- Si–N scission in SiCN by F⁻(aq) with NH₄⁺(aq) (cluster model: Si(CH₃)₃-NHSiH₃), explicit solvation by 3 extra waters, 1 molar etchant in preassociated form, associative channel: r2SCAN-D4/SMD//B3LYP-D4 (remark: this method missed its lab check; ωB97M-V's Si-N barriers are far below those from measured etch rates) Gibbs energy barrier at 25 °C (largest rise from the reactants or any minimum reached first) 74.5 kJ/mol, log10 of the Eyring rate per bond in s⁻¹ (25 °C, 1 mol/L of preassociated etchant) -0.3